[r²SCAN] Pt4AgTiCu4 in Pmmm, at 5 GPa (remark: without LO-TO splitting): ω_max(Γ) = 275 cm⁻¹
[PET-OMat-S (machine-learned potential)] Al4PAs2Sb in I-42m (remark: without LO-TO splitting): ω_max(Γ) = 395 cm⁻¹
[PET-MAD-S 1.6 (machine-learned potential)] Al1 Cu1 Mo6 in #200 (remark: without LO-TO splitting): ω_max(Γ) = 346 cm⁻¹
[r2SCAN+D4] Ca2 Hg1 Te4 Zn1 in #160 (remark: without LO-TO splitting): ω_max(Γ) = 236 cm⁻¹
[r²SCAN] Fe1 Mn1 Nb4 Ta4 in #65, +0.8% strain applied along the [010] axis (remark: without LO-TO splitting): ω_max(Γ) = 261 cm⁻¹
[MACE-MPA-0 (machine-learned potential)] LaNi2B2 in C2/c (remark: without LO-TO splitting): ω_max(Γ) = 626 cm⁻¹
[HSE] Bi1 Y1 Zr1 in #139, lattice parameters set to ScZrBi values (remark: without LO-TO splitting): ω_max(Γ) = 224 cm⁻¹
[r²SCAN] Al1 N4 Sc2 Y1 in #99, lattice parameters set to Sc2InAlN4 values (remark: without LO-TO splitting): ω_max(Γ) = 824 cm⁻¹
[GGA-PBEsol] Cd2 Hg1 Mg1 Te4 in #111, P = 4 GPa (remark: without LO-TO splitting): ω_max(Γ) = 284 cm⁻¹
[SevenNet-l3i5 (machine-learned potential)] Cu1 Na1 Se1 in #187 (remark: without LO-TO splitting): ω_max(Γ) = 212 cm⁻¹
[N12] Fe1 Pd1 Pt2 in #123, -1.5% strain applied along the [110] axis (remark: without LO-TO splitting): ω_max(Γ) = 212 cm⁻¹
[r²SCAN] Cd1 S3 Te2 Zn4 in #160, (11-20) in-plane biaxial strain of -0.75% (remark: without LO-TO splitting): ω_max(Γ) = 335 cm⁻¹